{"formula": "NaMg4SbBi2", "sg": "P4/mmm", "xc": "r2SCAN meta-GGA", "remark": "doubtful", "mean electron mass [electron masses]": 0.37}
{"formula": "AsBe₂Li₂P", "sg": "P6̄m2", "xc": "DFT (PBEsol)", "mean electron mass [electron masses]": 0.25}
{"formula": "H₄KNaRb₂", "sg": "Cmmm", "xc": "r2SCAN+D3(BJ)-ATM+SOC", "mean electron mass [electron masses]": 0.51}
{"formula": "BInN₂", "sg": "P4̄m2", "xc": "DFT-LDA", "mean electron mass [electron masses]": 0.17}
{"formula": "Cs₂H₆KRh", "sg": "Fm3̄m", "xc": "LMBJ", "mean electron mass [electron masses]": 1.02}
{"formula": "Ag₂CdO₄Zr", "sg": "I4̄", "xc": "r2SCAN meta-GGA", "mean electron mass [electron masses]": 0.47}
{"formula": "O₆SnSrW", "sg": "P312", "xc": "HSE06 hybrid DFT", "mean electron mass [electron masses]": 0.73}
{"formula": "MgS₃Te₂Zn₄", "sg": "Cm", "xc": "r2SCAN meta-GGA", "mean electron mass [electron masses]": 0.18}
{"formula": "AlCdCuS₃", "sg": "Cm", "xc": "r2SCAN+D3(BJ)-ATM", "mean electron mass [electron masses]": 0.21}
{"formula": "AlCdLiS₃", "sg": "Cm", "xc": "r2SCAN meta-GGA", "mean electron mass [electron masses]": 0.30}
{"formula": "Ba₃BiCa₃H₃Sb₂", "sg": "R32", "xc": "r2SCAN meta-GGA", "mean electron mass [electron masses]": 0.31}
{"formula": "Ba₄CoFeO₆", "sg": "C2/m", "xc": "r2SCAN+rVV10", "remark": "doubtful", "mean electron mass [electron masses]": 0.37}
{"formula": "Sr2CdO3", "sg": "Immm", "xc": "mTASK", "mean electron mass [electron masses]": 0.42}
{"formula": "RbIF6", "sg": "R-3m", "xc": "DFT-LDA", "remark": "doubtful", "mean electron mass [electron masses]": 4.19}
{"formula": "Mg2BeHgZn2S6", "sg": "C2", "xc": "DFT (PBEsol)", "mean electron mass [electron masses]": 0.21}
{"formula": "CuGaMg₂Te₄", "sg": "I4̄2m", "xc": "DFT (PBEsol)", "remark": "doubtful", "mean electron mass [electron masses]": 0.11}
{"formula": "ZnC₄H₄S₄", "sg": "C2", "xc": "r2SCAN+D3(BJ)-ATM", "remark": "doubtful", "mean electron mass [electron masses]": 2.06}
{"formula": "SnB2TiSe6", "sg": "R-3", "xc": "revTPSS", "mean electron mass [electron masses]": 0.35}
{"formula": "Ba₄BiO₁₀Sb₃", "sg": "P1", "xc": "DFT (PBEsol)", "remark": "doubtful: two programs disagree under PBEsol", "mean electron mass [electron masses]": 0.85}
{"formula": "CrLiSe₂", "sg": "R3m", "xc": "r2SCAN+rVV10", "mean electron mass [electron masses]": 0.63}
{"formula": "Ca4Mg4SeSTe6", "sg": "Pm", "xc": "optB86b-vdW", "mean electron mass [electron masses]": 0.25}
{"formula": "LuNb₂O₈Y", "sg": "C2", "xc": "r2SCAN meta-GGA", "remark": "doubtful", "mean electron mass [electron masses]": 1.71}
{"formula": "AlAuSe₂", "sg": "C2/c", "xc": "DFT (PBEsol)", "mean electron mass [electron masses]": 0.26}
{"formula": "SSe₂TeZn₄", "sg": "Pmm2", "xc": "mBEEF", "mean electron mass [electron masses]": 0.15}